Computed values

Crystal; Space group; System; experiment; Method; Remark; Result
ordered IrSn0.5Ge0.5; No. 164; superlattice with a 4 + 4 repeat; -; DFT-r2SCAN; -; calculated VBM–CBM gap 0.00 eV
BSe; -; sheet, two layers, turned 180°, Se over a hollow; -; N12-SX; -; ionization potential (IP) 5.86 eV
HfTiGe; P4/nmm; -; -; rMS-RPBEl; -; DOS near EF (about ±0.4 eV) 0.751 states/eV per atom
Rh3Ir; I4/mmm; -; -; DFT-HSE06; -; DOS near EF (about ±0.4 eV) 0.879 states/eV per atom
Sc4Ag2MgCu intermetallic; No. 12; superlattice with a 2 + 2 repeat; -; MACE-MPA-0 (machine-learned potential); -; "Voigt–Reuss–Hill shear modulus 28.14 GPa; Young's modulus (Voigt–Reuss–Hill average) 73.57 GPa; ν_VRH 0.307; aggregate compressional wave velocity VP 4.508 km s⁻¹; transverse sound velocity vt of the polycrystalline aggregate 2.378 km s⁻¹; Debye temperature (elastic) 290.8 K"
As1 Hg1 P1; No. 51; superlattice with a 1 + 1 repeat; -; DFT-HSE06; -; calculated VBM–CBM gap 0.00 eV
hafnium zirconium carbide (Hf2Zr2C); No. 99; superlattice with a 2 + 2 repeat; -; DFT-PBEsol; -; V/N 18.8 Å3/atom
VPd2; Immm; -; -; DFT-HSE06; -; DOS near EF (about ±0.4 eV) 0.590 states/eV per atom
Ir2Rh4Al3Ga3 intermetallic; No. 47; superlattice with a 2 + 2 repeat; -; DFT-HSE06; -; DOS near EF (about ±0.4 eV) 0.244 states/eV per atom
calcium lead phosphide (CaPbP2); No. 122; -; -; DFT-PBEsol; doubtful: it relaxed to a cell whose proportions differ from the given one's by over 8%; V/N 27.8 Å3/atom
ZrNb2Cd intermetallic; No. 131; -; -; DFT-r2SCAN; -; V/N 19.5 Å3/atom
Co4Pt2Al3Ga3 intermetallic; No. 47; superlattice with a 1 + 1 repeat; -; DFT-PBEsol; -; "DOS near EF (about ±0.4 eV) 0.411 states/eV per atom; Voigt–Reuss–Hill shear modulus 87.55 GPa; Young's modulus (Voigt–Reuss–Hill average) 229.2 GPa; ν_VRH 0.309; aggregate compressional wave velocity VP 5.567 km s⁻¹; transverse sound velocity vt of the polycrystalline aggregate 2.926 km s⁻¹"
tetragonal lead(II) titanate; -; -; -; BLYP; -; median energy of optical transitions 5.835 eV
yttrium hafnium titanium oxide (Y6HfTiO2); No. 123; superlattice with a 1 + 1 repeat; -; DFT-PBEsol; -; formation enthalpy -1.10 eV/atom
MnVRh2 intermetallic; No. 123; superlattice with a 4 + 4 repeat; -; DFT-PBEsol; -; V/N 13.1 Å3/atom
WV4Al; F-43m; -; -; DFT-PBEsol; -; V/N 13.7 Å3/atom
Ni5CuIn2; R-3m; -; -; DFT (LDA); doubtful: it includes the strain energy of another functional's geometry; formation enthalpy -0.05 eV/atom
zirconium tungsten selenide (ZrWSe4); No. 8; -; -; rVV10; -; V/N 23.3 Å3/atom
CoRhIn4 intermetallic; No. 47; superlattice with a 1 + 1 repeat; -; DFT-PBEsol; -; formation enthalpy -0.17 eV/atom
titanium vanadium boride (TiVB2); No. 26; superlattice with a 2 + 2 repeat; -; TPSS; doubtful: it includes the strain energy of another functional's geometry; formation enthalpy -0.87 eV/atom
strontium nickel ruthenium silicide (SrNiRuSi2); No. 119; -; -; DFT-r2SCAN; -; V/N 17.5 Å3/atom
bismuth sesquioxide; No. 164; -; Bi2O3 (β (tetragonal)): Young's modulus = 90 GPa (490 nm film on fused quartz, (021) oriented, nanoindentation); DFT-PBEsol; -; "Voigt–Reuss–Hill shear modulus 35.65 GPa; Young's modulus (Voigt–Reuss–Hill average) 97.77 GPa; c11 192.2 GPa; c12 122.8 GPa; c13 98.23 GPa; c33 142.3 GPa"
C2 Cd1 Hg1 N4; No. 164; superlattice with a 3 + 3 repeat; -; MS-PBEl; -; average electron effective mass 0.97 m₀
zinc cadmium titanium oxide (ZnCdTi2O6); No. 146; superlattice with a 1 + 1 repeat; -; WC; doubtful: it includes the strain energy of another functional's geometry; formation enthalpy -2.48 eV/atom